{"formula": "ordered Mg0.4Cd0.6S", "sg": "R3m, rhombohedral", "case": "+0.75% (0001) biaxial strain", "xc": "DFT-r2SCAN", "out-of-plane strain normal to (0001) [%]": -0.636}
{"formula": "Al2GaN3", "sg": "P63mc, hexagonal", "case": "-0.5% (0001) biaxial strain", "xc": "DFT-r2SCAN", "out-of-plane strain normal to (0001) [%]": 0.257}